Task: estimate the r2SCAN+U shifted to the HSE06 gap result for triclinic Sr5Ti5O13 in P-1, triclinic.
Answer: n(589 nm) at 13° from the b axis 2.18, RI at 589 nm (vibration direction 15° from a) 2.39 and index of refraction at 589 nm for light polarized 23° from the c-axis 2.53

Task: estimate the r2SCAN+rVV10 shifted to the HSE06 gap result for trigonal La2GeBr2 in P-3m1, trigonal.
Answer: refractive index at 589 nm (E ⊥ c) 2.43 and refractive index along the c axis at 589 nm 3.28

Task: estimate the r2SCAN shifted to the HSE06 gap result for rhombohedral NaRuO3 in R-3, rhombohedral.
Answer: refractive index at 589 nm (E ⊥ c) 3.15 and refractive index along the c axis at 589 nm 2.35

Q: What does r2SCAN+rVV10 shifted to the HSE06 gap give for tetragonal BaAc2MnS5 in I4/mcm, tetragonal?
A: The refractive index at 589 nm (E ⊥ c) is 2.55 and the refractive index along the c axis at 589 nm is 2.58.

Q: What does r2SCAN+rVV10 shifted to the HSE06 gap give for rhombohedral Rb3NpSb3Se8 in R-3m, rhombohedral?
A: The refractive index at 589 nm (E ⊥ c) is 3.54 and the refractive index along the c axis at 589 nm is 2.88.

Task: estimate the r2SCAN+U shifted to the HSE06 gap result for orthorhombic Cu2FeO4 in Imma, orthorhombic.
Answer: n (E ∥ a, λ = 589 nm) 4.50, refractive index n along [010] at λ = 589 nm 4.91 and refractive index along the c axis at 589 nm 3.79

Q: What does r2SCAN shifted to the HSE06 gap + spin-orbit coupling give for orthorhombic Sr2PoO4 in Pbam, orthorhombic?
A: The n (E ∥ a, λ = 589 nm) is 2.33, the refractive index n along [010] at λ = 589 nm is 2.36 and the refractive index along the c axis at 589 nm is 2.45.

Task: estimate the r2SCAN+rVV10 shifted to the HSE06 gap result for triclinic C14H14Br2N6O in P-1, triclinic.
Answer: RI at 589 nm (vibration direction 17° from a) 1.54, n(589 nm) at 43° from the b axis 1.93 and index of refraction at 589 nm for light polarized 25° from the c-axis 2.08

Q: What does r2SCAN shifted to the HSE06 gap give for triclinic La3(BO3)S3 in P-1, triclinic?
A: The index of refraction at 589 nm for light polarized 25° from the c-axis is 2.34, the RI at 589 nm (vibration direction 27° from a) is 2.38 and the n(589 nm) at 17° from the b axis is 2.41.

Task: estimate the r2SCAN+U shifted to the HSE06 gap result for rhombohedral Cd2MnPuO6 in R-3, rhombohedral.
Answer: refractive index at 589 nm (E ⊥ c) 2.93 and refractive index along the c axis at 589 nm 2.96

Task: estimate the r2SCAN+rVV10 shifted to the HSE06 gap result for triclinic C17H21NO in P-1, triclinic.
Answer: index of refraction at 589 nm for light polarized 42° from the c-axis 1.60, n(589 nm) at 27° from the b axis 1.84 and RI at 589 nm (vibration direction 31° from a) 1.90

Task: estimate the r2SCAN+rVV10 shifted to the HSE06 gap result for triclinic C8H8N2O2 in P-1, triclinic.
Answer: n(589 nm) at 35° from the b axis 1.53, RI at 589 nm (vibration direction 37° from a) 1.99 and index of refraction at 589 nm for light polarized 47° from the c-axis 2.21

Q: What does r2SCAN shifted to the HSE06 gap give for monoclinic EuYSi2O7 in C2, monoclinic?
A: The index of refraction at 589 nm for light polarized 25° from the c-axis is 1.69, the refractive index n along [010] at λ = 589 nm is 1.75 and the RI at 589 nm (vibration direction 37° from a) is 1.76.

Q: What does r2SCAN+rVV10 shifted to the HSE06 gap give for monoclinic InSe in C2/m, monoclinic?
A: The refractive index along c* at a wavelength of 589 nm is 3.32, the refractive index n along [010] at λ = 589 nm is 3.43 and the n (E ∥ a, λ = 589 nm) is 4.32.

Task: estimate the r2SCAN+U shifted to the HSE06 gap result for monoclinic AcCrSbO6 in Cc, monoclinic.
Answer: index of refraction at 589 nm for light polarized 30° from the c-axis 2.01, refractive index n along [010] at λ = 589 nm 2.07 and RI at 589 nm (vibration direction 31° from a) 2.10

Task: estimate the r2SCAN+rVV10 shifted to the HSE06 gap result for orthorhombic LiPb2US5 in Cmc21, orthorhombic.
Answer: n (E ∥ a, λ = 589 nm) 3.35, refractive index n along [010] at λ = 589 nm 3.35 and refractive index along the c axis at 589 nm 2.95